First-principles data

* PbMgGe2N4 (Cm), under 2 GPa pressure: revTPSS conduction-band effective mass 0.57 m0
* SiGe (Pmma), -3% biaxial strain in the (010) plane, other dimensions held: GGA-PBEsol average nearest-neighbor distance ⟨dNN⟩ 2.340 Å, minimum distance from Ge to its nearest neighbors 2.367 Å, maximum first-shell Ge–neighbour separation r_max 2.388 Å
* Ni4PdPt (R-3m): WC net magnetization 0.31 μB per atom
* InBAsSb (R3m): GGA-PBEsol enthalpy of formation 0.22 eV/atom